We ran r2SCAN meta-GGA on MoPt₃ in I4/mmm, No. 139 and found that its interband part of Im ε(ω) at a photon energy of 0.5 eV is 42, its interband part of Im ε(ω) at a photon energy of 0.75 eV is 43, its interband part of Im ε(ω) at a photon energy of 1 eV is 50, its interband part of Im ε(ω) at a photon energy of 1.25 eV is 39, its interband part of Im ε(ω) at a photon energy of 1.5 eV is 37 and its interband part of Im ε(ω) at a photon energy of 2 eV is 51.